DFT results

According to DD-PBE0 on HSE06 geometries, a vanadium substitutional on Si in beta-N$_4$Si$_3$ (charge 0, spin 1/2, about Cs symmetry, nucleus: V with 4 N at 1.84 to 1.87 Å, part of the defect and with the most spin) (remark: transition-metal guests' couplings missed their lab check; the orbital term is left out, and may be large) has an axial ⁵¹V hyperfine coupling b (A∥ = a + 2b) of 98.9 MHz.